Simulation summary

compound; space group; system; method; remark; result
gas-phase dissociative electron attachment e⁻ + AlH2(NEt2) → AlH(NEt2)⁻ + H; -; -; ωB97M-V//ωB97X-D3(BJ); not checked against measurements; minimum energy thermochemically required for the reaction at 0 K 2.56 eV
OH-terminated amorphous SiO2 (4.1 OH nm⁻²); -; band of the antisymmetric C-H stretch of CH3 bonded to Si (4 modes per cell) at the reacting site after the step O-H* + O-SiMe2(NMe2)* → (O)2SiMe2* + HNMe2 (earlier: SiMe2(NMe2)2 binds at O-H and loses NMe2 as HNMe2), cell area 1.5 nm²; rev-vdW-DF2; "one small patch, and a learned potential made the glass; the product may have lower forms"; average length of the stretching bonds 1.101 Å
N on Se's site in free-standing monolayer GaSe; -; -; hybrid DFT (HSE06); such sites, shapes and spins missed their lab check; "total magnetic moment (spin only) in charge state -1 0.0 Bohr magnetons; d(N–Ga) to the nearest neighbour at q = -1 1.90 Å; Bader charge on N (q = -1) -1.56 e"
RuSi (ruthenium monosilicide); Pm-3m, no. 221; randomly placed Ru atoms on Si sites, Si-site fraction 6%, overall site fraction 2.8/100; DFT-PBEsol; -; "mass density 8.89 g/cc; ΔV/V0 vs. the defect-free crystal with equal site count (uncertainty ≥ 0.5 percentage points) 0.6 %"
outward diffusion of H at the Rh(100) surface; -; 1.7 H atoms/nm², from its most stable site 2.15 to 4.3 Å deep to that up to 2.15 Å deep, no tunneling; rev-vdW-DF2 + harmonic transition-state theory; -; "base-10 logarithm of the rate constant in s⁻¹ at 200 °C 7.0; base-10 logarithm of the rate constant in s⁻¹ at 300 °C 8.0; base-10 logarithm of the rate constant in s⁻¹ at 400 °C 8.7"
T-phase (P42/nmc) Hf0.5Zr0.5O2 (001) film with 2 layers of metal ions and vacuum on both sides; -; indexed with a = 3.6 Å, b = 3.6 Å, c = 5.2 Å, Hf and Zr on alternating planes, each surface with 2 × (2 F in place of one O) per 26 Å²; r2SCAN on r2SCAN+rVV10 geometries; not checked against measurements; energy of the parent bulk crystal relative to the bulk monoclinic (P21/c) phase 113.7 meV per cation
an isolated pair of neutral Na and Lu atoms; -; lowest electronic state found, spin-unrestricted; scalar-relativistic r2SCAN; -; "S² expectation value at an internuclear distance of 2 Å 2.10; S² expectation value at an internuclear distance of 2.2 Å 2.12; S² expectation value at an internuclear distance of 2.4 Å 2.14; S² expectation value at an internuclear distance of 2.6 Å 2.15; S² expectation value at an internuclear distance of 2.8 Å 2.10; S² expectation value at an internuclear distance of 3 Å 2.09"
ZrSiO4; I41/amd; Mg on Zr's site; r2SCAN with HSE06 band edges + a polaron self-interaction correction; a charge may not be stable; "no-phonon line energy for electron trapping by the defect in charge state -1 4.98 eV; reorganization energy for electron capture by the q = -1 defect 1.18 eV; avg. phonon energy (e⁻ capture at q = -1) 80 meV; Huang–Rhys factor (lower bound) for electron capture in the -1 charge state 14.8; classical electron capture barrier for charge state -1 3.07 eV; emission FWHM at 300 K for electron capture in charge state -1 0.75 eV"
the gas-phase dissociative electron attachment e⁻ + SiH3(vinyl) → SiH3 + C2H3⁻; -; -; ωB97M-V//ωB97X-D3(BJ); not checked against measurements; minimum energy thermochemically required for the reaction at 0 K 3.43 eV
gaseous InClBr; -; name: bromochloroindium; CCSD(T)//ωB97X-D3(BJ); not checked against measurements; "vertical IP 8.87 eV; adiabatic ionisation energy 7.96 eV; VEA 2.78 eV; electron affinity E(optimized neutral) − E(optimized anion) 3.36 eV; vertical detachment energy (VDE) of the anion 3.77 eV"
SiH2⁻ + PH3 channel of dissociative attachment to SiH2(PH3) in the gas phase; -; -; B2GP-PLYP-D3(BJ)//ωB97X-D3(BJ); not checked against measurements; minimum energy thermochemically required for the reaction at 0 K 0.00 eV
F on O's site in amorphous Ga-Zn oxide (Ga:Zn = 2:1); -; at an O site originally bonded to Ga at 1.85 Å, Ga at 1.90 Å, Ga at 1.90 Å; DD-PBE0; "a learned potential made the glass; not checked against measurements; one site in one model"; (+/-) level's depth below the conduction band minimum 0.45 eV
amorphous Si3N4 surface with 4.3 NH2 nm⁻² and 4.3 NH nm⁻²; -; inhibitor layer of phenol (bound by phenol → C6H5O* + H*, opening a bond of the surface), 1.16 nm² supercell; HSE06-D3(BJ)//r2SCAN+rVV10; "r2SCAN+rVV10 missed its lab check on layers' densities and losses; one patch of a glass that a learned potential made; sensitive to the site; the slab has a lower form"; "coverage-dependent reaction energy per added molecule (0 to 0.9 molecules per nm²) -1.89 eV; coverage-dependent reaction energy per added molecule (0.9 to 1.7 molecules per nm²) -1.81 eV; coverage-dependent reaction energy per added molecule (1.7 to 2.6 molecules per nm²) -1.10 eV"
SiCl3CH3 on Si-terminated tetragonal MoSi2(112); -; -; r2SCAN+rVV10//rev-vdW-DF2; the same calculation in rev-vdW-DF2 missed its lab check on binding energies; "harmonic free energy of adsorption at 10 Pa and 200 °C 0.75 eV; harmonic free energy of adsorption at 10 Pa and 300 °C 0.99 eV; harmonic free energy of adsorption at 10 Pa and 400 °C 1.22 eV"
formation of the CBr2I⁺/F⁻ ion pair in electron collisions with free CFBr2I molecules; -; -; CCSD(T)//ωB97X-D3(BJ); not checked against measurements; minimum energy thermochemically required for the reaction at 0 K 8.67 eV
dissociation of adsorbed CH3CH2I into adsorbed CH3CHI and H on Ir(111); -; -; r2SCAN+rVV10//rev-vdW-DF2; "the same calculation in rev-vdW-DF2 missed its lab check; a reactant or product has no intact minimum"; "ETS − EIS, with the adsorbed reactant as initial state 0.77 eV; transition-state level on the energy profile, with the gas-phase reactant as zero -0.64 eV"
amorphous InGaZnO4 generated with a cooling rate of 3 K/ps; -; O atom (bonded to 3 In and 1 Zn at 1.95 to 2.45 Å), no defects, quench #2; DFT (r2SCAN); "such values missed their lab check; a learned potential made the glass"; "¹⁷O quadrupole coupling constant (C_Q) -2.74 MHz; quadrupolar asymmetry 0.38"
(2×1)-reconstructed Si(100) with one H on every dimer atom after H→Cl exchange of 6.8 per nm²; -; 1.18 nm² surface cell; r2SCAN+rVV10; this method missed its lab check on level shifts; "highest occupied state of the slab relative to the vacuum level -6.19 eV; conduction band minimum of the slab relative to vacuum -4.91 eV"
S-substitutional Br in freestanding ML 1T-PtS2; -; -; dielectric-dependent range-separated hybrid r2SCAN; -; "most positive stable charge state 1 e; minimum stable defect charge q_min -1 e"
adsorbate-free Ge(100) with buckled Ge-Ge dimers in a p(2×2) arrangement; -; O atom (bonded to C, and to Ge of the surface) of intact adsorbed HCOOH, θ = 0.78 nm⁻²; r2SCAN+rVV10; -; "d_O-C 1.23 Å; r(O_ads–Ge_surf) 2.09 Å; height above the topmost non-hydrogen atom of the adsorbate-free surface 1.2 Å"
silicon-rich amorphous SiN:H containing 13 at.% hydrogen (modeled as Si52N56H16); -; reaction Si-N + H2O → Si-OH + H-N of one molecule with one Si-N bond, at one 1.75 Å bond picked as typical, with the attacked Si bonded to 1 H and 3 N, and the leaving N to 3 Si at angles of 108° and 125° to the bond, with the molecule beside it, before it reacts; r2SCAN+rVV10; "the glass is a bond-switching model; other bonds change too"; "Si(attacked)–N(leaving) distance 1.74 Å; Si–O_mol distance at the attacked Si 3.84 Å; distance between the O of the molecule and the transferred H 1.00 Å; N···H distance (leaving atom to transferred atom) 3.38 Å"
Se(OH)⁺ formation from gas-phase SeO(OH) (e⁻ + SeO(OH) → Se(OH)⁺ + O + 2e⁻); -; -; r2SCAN-D4//ωB97X-D3(BJ); not checked against measurements; minimum energy thermochemically required for the reaction at 0 K 13.42 eV
single Sn atom on free-standing monolayer 1H-MoTe2 with one Te of the top layer substituted by O; -; -; rev-vdW-DF2 on r2SCAN+rVV10 geometries; "not checked against measurements; from below, a trap on the path costs more to leave; assumes that the spin changes freely"; "penetration barrier from above, relative to the landing site 2.32 eV; penetration barrier from below, relative to the landing site 1.94 eV"
oxygen vacancy in Ru(0001)/a-Al2O3/Ru(0001) stack; -; within the amorphous Al2O3 layer, d = 7.5 Å from the electrode's outermost plane, interface 2, 3 Al neighbours, 10.5×10¹³ cm^-2; hybrid DFT (HSE06); "one site in one model; run without spin"; "number of electrons the electrode gains from the defect, from Bader analysis 1.43; minimum Al–Al separation across the vacancy 3.50 Å"
wurtzite AlN alloyed with Be and Ti at 16.7% and 16.7% of the cation sites, respectively; -; zero pressure, one Al32Be8Ti8N48 SQS; DFT-PBEsol; -; piezoelectrically stiffened longitudinal sound velocity along the c axis 9.26 km/s
Ti-for-Si substitution in the Mo(110)/a-SiO2/Mo(110) stack (excess O: 1.8 nm⁻²); -; 2.5 Å from the electrode's outer plane at interface 1, at a site bonded to 4 O, 8.9×10¹³ per cm²; LAK; "one site in one model; includes another atom's leaving its site; includes a wider rearrangement of the stack; only its sign was checked against measurements"; change in electron barrier height, ΔΦB,n (positive = higher EWF) 0.21 eV
a Ga vacancy near the interface of pseudomorphic Al0.5Ga0.5N on GaN(0001); -; 6.0 Å into the Al0.5Ga0.5N from interface 2, the N face, (000-1), of GaN against Al0.5Ga0.5N, at a site bonded to 4 N; TASK; "one site in one model; the defect moves or rebonds away from this site; includes a wider rearrangement of the stack; not converged with the cell's size; the same calculation in HSE06 missed its lab check"; effective correlation energy U_eff at charge state +3 0.99 eV
the reaction Al(N(CH3)2)3* + CuCl* → Al(N(CH3)2)3Cl* + Cu* on Al-terminated θ-CuAl2(001); -; -; rev-vdW-DF2; the surface itself rearranges; "length of the breaking Cu-Cl bond in the transition state 3.49 Å; forming Al-Cl bond distance at the TS 2.43 Å; ν‡ (magnitude of the imaginary frequency, fixed slab) 37 1/cm; zero-point energy correction to the forward activation energy 0.01 eV"
the gas-phase dissociative electron attachment e⁻ + Zr(MeCp)(OMe) → Zr(MeCp) + OCH3⁻; -; -; ωB97M-V//ωB97X-D3(BJ); "not checked against measurements; a ground state's spin is unsure"; minimum energy thermochemically required for the reaction at 0 K 3.72 eV
bare GaN (10-10) substrate; -; "surface Ga atom (bonded to 3 N, and to O of the adsorbate; 0.1 Å above the adsorbate-free surface's top heavy atom) beside reacted EtOH (split into C2H5O (on Ga) and H (on N)), θ = 1.01 nm⁻²"; HSE06 ΔSCF on r2SCAN+rVV10 geometries; "its lab check passed, but had no case like this; other products may be lower"; Ga 2p3/2 binding energy shift relative to the substrate peak 0.21 eV
amorphous In-Ga-Zn-O (In:Ga:Zn = 3:2:1); -; O atom (bonded to 2 In and 1 Zn at 1.89 to 2.11 Å), no defects, quench #2; HSE06 on r2SCAN geometries; "such values missed their lab check; a learned potential made the glass"; ¹⁷O quadrupole coupling constant (C_Q) 6.55 MHz
NH3* → NH2* + H* on Cp-precovered Mo(110) (2.3 Cp/nm²); -; surface cell area 1.75 nm²; r2SCAN+rVV10//rev-vdW-DF2; not checked against measurements; energy change of the surface reaction, each species adsorbed on its own -1.11 eV